Calculated properties

With r2SCAN ΔSCF on r2SCAN+rVV10 geometries, we obtain for a C atom (bonded to H, 2 C and Ru, and to Hf of the surface) of intact adsorbed Ru(EtCp)2 on bare monoclinic HfO2(-111) (coverage 0.76 per nm²) (remark: not checked against measurements) a core-level C 1s binding-energy shift (relative to C bonded to H, 2 C and Ru in gaseous Ru(EtCp)2, 1.43, 1.43 and 2.18 Å from its heavy neighbours) of -0.03 eV, an initial-state part of the C 1s shift (relative to C bonded to H, 2 C and Ru in gaseous Ru(EtCp)2, 1.43, 1.43 and 2.18 Å from its heavy neighbours) of 1.04 eV and a final-state (screening) part of the C 1s shift (relative to C bonded to H, 2 C and Ru in gaseous Ru(EtCp)2, 1.43, 1.43 and 2.18 Å from its heavy neighbours) of -1.07 eV.

With r2SCAN ΔSCF on r2SCAN+rVV10 geometries, we obtain for a C atom (in C6H18N3O3Zr; bonded to 3 H and N; one of 5 alike) of the adsorbed product of the step O-Zr(NMe2)3* + O3 → O-Zr(NMe2)2(NMeCH2-OOOH)* (earlier: Zr(NMe2)4 binds at O-H and loses NMe2 as HNMe2) on hydroxyl-covered monoclinic ZrO2(-111) with a bridging OH density of 4.5 × 10¹⁴ cm⁻² (coverage 0.75 × 10¹⁴ cm⁻²) (remark: not checked against measurements; the product may have lower forms) a C 1s core-level shift relative to C bonded to 3 H and N in gas-phase Zr(NMe2)4 of -0.53 eV, a ΔE_initial(C 1s) relative to C bonded to 3 H and N in Zr(NMe₂)₄(g) of 0.33 eV and a final-state (screening) part of the C 1s shift (relative to C bonded to 3 H and N in gaseous Zr(NMe2)4) of -0.86 eV.